First-principles data

Calculations on the gas-phase addition pathway from MoO₂I₂ + NH₃ to Mo(NH₂O)(OH)I₂ with PBE0-D3(BJ)//ωB97X-D3(BJ) (remark: not checked against measurements; part of the path wasn't followed, so the barrier may be higher) yield an enthalpy of the transition state at 298 K relative to the separated reactants for step 1 of 2 on the triplet pathway of 255.5 kJ mol⁻¹.
Calculations on the gas-phase silylation Ir(MeCp)(cod) + SiH4 → Ir(SiH3)(cod) + MeCpH (MeCpH: 1-methylcyclopentadiene, cod: 1,5-cyclooctadiene) with ωB97M-V//ωB97X-D3(BJ) (remark: not checked against measurements) yield a 298 K enthalpy of the transition structure for elementary step 1 of 2 on the singlet PES relative to infinitely separated reactants of 104.0 kJ mol⁻¹.